{"formula": "first transition state in the aqueous cleavage of the Si-H bond of Si(OH)3-H by HF with H3O⁺", "case": "3 further explicit waters, etchant at 1 mol/L, its parts already together, associative path; at this point: Si-F forms and H transfer", "xc": "B3LYP-D4/C-PCM", "distance between the central Si and the leaving H [angstrom]": 1.460, "absolute value of the imaginary frequency [cm⁻¹]": 245, "Si···F distance for the bond being formed [angstrom]": 2.181, "angle between the forming bond and the leaving-group bond [deg]": 76}
{"formula": "H3PO4-induced splitting of Hf(OH)3-OHf(OH)3 (HfO2 model cluster) at its Hf–O bond under aqueous conditions", "case": "1 further explicit water, 1 mol/L etchant, metal-first pathway (the new group binds the metal first)", "xc": "ωB97M-V/SMD//B3LYP-D4", "remark": "this method missed its lab check; includes the metal's uptake of water; the metal may hold too few waters; forms with a further bridge, which can be much lower, were left out", "electronic energy of the third intermediate relative to the separated reactants, with the bond whole and a new group other than water on the metal [kJ mol⁻¹]": -191.7, "electronic energy of the fourth transition structure (breaking of the Hf–O bond) measured from the reactants at infinite separation [kJ mol⁻¹]": -154.8, "Eel(product complex) − Eel(separated reactants) [kJ mol⁻¹]": -152.6}
{"formula": "substitutional H at a site 5.2 Å below the Rh(110) surface", "case": "H displaced to one side of the vacant site, energy includes forming the vacancy", "xc": "BEEF-vdW on rescaled rev-vdW-DF2 geometries", "remark": "the same calculation in rev-vdW-DF2 missed its lab check on pure metals", "H-for-Rh substitution energy vs. ½ H2(g) and bulk Rh [eV]": 1.67}
{"formula": "fluorine substituting for oxygen in amorphous indium gallium zinc oxide (In:Ga:Zn = 4:1:1)", "xc": "HISS", "remark": "a learned potential made the glass; not checked against measurements; a lower hop is often missed; one hop doesn't show how mobile it is", "standard deviation across sites of the lowest single-hop activation energy of F, charge +1 [eV]": 0.59}
{"formula": "amorphous In-Ga-Zn oxide (In:Ga:Zn = 3:2:1)", "case": "Zn atom (bonded to 4 O; 3.69 Å from the defect) at interstitial H (charge -1; as a hydroxyl; nearest metals Ga at 2.3 Å, In at 2.5 Å, Ga at 2.5 Å, In at 2.6 Å and In at 2.9 Å)", "xc": "LAK on r²SCAN geometries", "remark": "such values missed their lab check; a learned potential made the glass; metals trap two of the electrons, and in HSE06 such forms are almost never as stable as charge +1; includes a lasting rearrangement of the glass", "zinc-67 quadrupolar coupling C_Q [MHz]": -8.6}
{"formula": "alpha-quartz SiO2", "sg": "P3_221", "case": "Zr substitutional on Si neighboring an interstitial Cu atom, charge 0, spin 1/2, about C1 symmetry, nucleus: O with 1 Si at 1.59 Å and 1 Zr at 2.00 Å, 2.44 Å from the atom with the most spin", "xc": "r²SCAN on HSE06 geometries", "remark": "this charge is never the stable one; in a test radical the isotropic part was over 25% off the all-electron value", "a_iso(¹⁷O) [MHz]": -52.6, "anisotropic ¹⁷O hyperfine coupling constant b (A∥ = a + 2b) [MHz]": -16.1}
{"formula": "Mg at the grain boundary of a Σ3 (110) twist bicrystal of bcc Mo", "case": "replacing Mo, 1.19 solute atoms per nm²", "xc": "DFT-r2SCAN", "remark": "the solute's site lies off the boundary plane", "d_min(Mg-Mo) [angstrom]": 2.72, "Bader partial charge on the Mg solute [e]": 1.56, "change in grain boundary normal expansion with respect to the clean boundary [angstrom]": 0.00}
{"formula": "wurtzite-phase CdS (P6_3mc) with an In concentration of 5.5×10²⁰ cm⁻³ (2.78% of the Cd sites)", "case": "periodic impurity array (q = 0), undoped r2SCAN+rVV10 latt. params., w/o SOC", "xc": "LAK on r²SCAN geometries", "remark": "the same calculation in HSE06 missed its lab check", "c-axis electron conductivity mass of the pristine host under equivalent rigid-band n-type doping [m_e]": 0.364, "m*_opt ⊥ c (undoped host, rigid bands, same n) [m_e]": 0.393}
{"formula": "CH3CH(CH3)OH* → CH3C(CH3)OH* + H* on Ru(0001) with 3.1 Me-amd per nm²", "case": "1.59 nm² cell, Me-amd: N,N'-dimethylacetamidinate", "xc": "harmonic transition-state theory on RPBE//rev-vdW-DF2", "remark": "the barrier may be too high, as the path starts above the reactants' lowest state; may be too fast, as any rise to the separated fragments isn't counted", "log10 of the unblocked reaction probability per gas-surface encounter at 300 °C (no blocking by the layer)": -36.6}
{"formula": "α-Al2O3", "case": "interstitial Co atom, charge +2, spin 3/2, about Ci symmetry, nucleus: Al with 6 O at 1.83 to 2.01 Å, 3.69 Å from the atom with the most spin, mean of 2 alike", "xc": "DD-PBE0 on HSE06 geometries", "remark": "the isotropic part lacks core polarization", "isotropic ²⁷Al HFCC [MHz]": 1.07, "b(²⁷Al) = (A∥ − A_iso)/2 [MHz]": 0.47}
{"formula": "NH3* + F* → NH2* + HF* on Al-terminated Ni2Al3(10-11)", "xc": "optB88-vdW//rev-vdW-DF2", "remark": "the same calculation in rev-vdW-DF2 missed its lab check; a lower minimum lies just before the saddle", "activation energy relative to the separately adsorbed reactants [eV]": 1.53}
{"formula": "bilayer of GaSe-type Ga2SeTe (Se-Ga-Ga-Te from the bottom) in AbbA AbbA stacking", "case": "stacking written from the bottom layer up, anion sites capitalized", "xc": "r²SCAN+rVV10", "remark": "not checked against measurements", "energy referenced to the AbbA BccB configuration [meV per unit cell]": 76.71, "van der Waals gap (distance between facing atomic planes) [angstrom]": 4.137, "Δφ (electrostatic potential in vacuum, above minus below) [mV]": 713.8}
{"formula": "Janus WSSe homobilayer with atomic sequence S-W-Se-Se-W-S and stacking sequence AbA BcB from bottom to top", "case": "P = 2 GPa along the layer normal, ABC notation starting at the bottom, uppercase for anion sites", "xc": "rev-vdW-DF2", "remark": "not checked against measurements", "valence-band maximum (VBM) vs. vacuum above the slab [eV]": -5.824, "CBM vs. vacuum (top surface) [eV]": -4.490}
{"formula": "NbN", "sg": "P-6m2", "case": "Sn substitutional on N", "xc": "DFT-r2SCAN", "remark": "not checked against measurements", "solution energy of Sn relative to bulk Sn and N2 [eV]": 11.43}
{"formula": "aqueous cleavage of the Si-H bond of SiH2(NH2)-H (a cluster model of hydrogen-rich nitride or polysilazane) by F⁻", "case": "3 added explicit waters, c(etchant) = 1 mol/L, along the associative path", "xc": "DLPNO-CCSD(T)/CBS//B3LYP-D4 plus ωB97M-V/SMD solvation", "remark": "this method missed its lab check", "G_rel of the reactant complex (RC) at 25 °C, with the infinitely separated reactants set to zero [kJ mol⁻¹]": 31.5, "activation free energy from the separated reactants to the first transition state (Si–F bond formation) at 25 °C [kJ mol⁻¹]": 49.8, "relative free energy ΔG of the adduct IM1 at 25 °C (separated reactants taken as zero) [kJ mol⁻¹]": 39.4, "relative free energy of the second transition structure (H transfer) at 25 °C, with the sum of the isolated reactants set to zero [kJ mol⁻¹]": 55.7, "free energy of intermediate 2 (an adduct) with respect to the isolated reactants at 25 °C [kJ mol⁻¹]": 33.6, "G(TS3, Si-O forming) − G(separated reactants) at 25 °C [kJ mol⁻¹]": 72.3}
{"formula": "Nb-doped MgZnO2 (Pmc2₁), 12.5% Nb_Zn, 2.6×10²¹ cm⁻³", "case": "chemically ordered alloy, neutral supercell dopants, host r2SCAN lattice constants, m site symmetry, SOC neglected", "xc": "LAK on r²SCAN geometries", "remark": "not checked against measurements", "theoretical undoped band-gap energy Eg0 [eV]": 2.852}
{"formula": "the product complex of the gas-phase ligand exchange HfH2Cl2 + SiH4 → HfH3Cl + SiH3Cl", "case": "singlet", "xc": "PW6B95-D3(BJ)//ωB97X-D3(BJ)", "remark": "not checked against measurements", "ΔH_298 with respect to the isolated reactants [kJ mol⁻¹]": 89.8}
{"formula": "zircon-type HfSiO4", "case": "Ni substitutional on Hf, total magnetic moment 2 μB for q = 0 and 3 μB for q = -1", "xc": "HISS", "remark": "such values missed their lab check", "ΔE_rel at q = 0, initial geometry q = -1 [eV]": 1.80, "ΔE_rel at q = -1, initial geometry q = 0 [eV]": 5.40}
{"formula": "cleavage of the lateral-edge Si-O bond of SiF-O at a corner of the Si6O9 prism cluster for SiO2, other corners H-terminated, by H3PO4 in aqueous solution", "case": "3 added explicit waters, c(etchant) = 1 mol/L, along the associative path", "xc": "r²SCAN-D4/SMD//B3LYP-D4", "remark": "this method missed its lab check; the vibrations don't confirm a saddle", "G(TS4) − G(separated reactants) for Si-O cleavage at 25 °C [kJ mol⁻¹]": 60.0}
{"formula": "polar orthorhombic (Pca21) HfO2 with La on 12.5% of the cation sites and compensating vacancies on 3.12% of the O sites", "case": "(001) film at +2% biaxial strain, one quasi-random Hf28La4O62 cell, single domain, axis 1 the long one and 3 along the polarization as counted from fluorite", "xc": "DFT (LDA)", "remark": "not checked against measurements; the polar phase is strongly distorted", "substrate-clamped piezoelectric constant d33,f in the out-of-plane direction [pm/V]": -3.92}
{"formula": "isolated F atom on unsupported graphene with a DV defect", "case": "as landed", "xc": "HSE06-D3(BJ) on r²SCAN+rVV10 geometries", "remark": "the spin state depends on the k-mesh", "M_tot (spin) [Bohr magnetons]": 1}
{"formula": "amorphous In-Ga-Zn oxide (In:Ga:Zn = 1:3:6)", "case": "O atom (bonded to 1 In, 1 Ga and 2 Zn; 2.95 Å from the defect) at an O vacancy holding two H (charge +2; as one H on metal and a hydroxyl; the missing O was bonded to 1 Ga and 3 Zn; nearest metals Ga at 1.6 Å, Zn at 2.1 Å, Zn at 2.1 Å, Zn at 2.6 Å and In at 3.4 Å)", "xc": "HSE06 on r²SCAN geometries", "remark": "such values missed their lab check; a learned potential made the glass", "¹⁷O NMR quadrupolar coupling parameter C_Q [MHz]": 3.24}
{"formula": "SiBr3I(a) → SiBr3(a) + I(a) on the Si-terminated (110) face of Mo5Si3", "xc": "r²SCAN+rVV10//rev-vdW-DF2", "remark": "the same calculation in rev-vdW-DF2 missed its lab check; DFT didn't follow the whole path", "ETS − EIS, with the adsorbed reactant as initial state [eV]": 0.18, "TS energy vs. gas-phase reactant [eV]": -0.59}
{"formula": "reaction Ir(EtCp)(chd)* + H* → Ir(chd)* + EtCpH* on Ir(100)", "case": "EtCpH: 1-ethylcyclopentadiene, chd: 1,3-cyclohexadiene", "xc": "optB88-vdW//rev-vdW-DF2", "remark": "this method puts whole depositions too far uphill; an adsorbed state has a lower form, perhaps behind a barrier", "reaction energy at infinite separation of the adsorbed species [eV]": -3.37}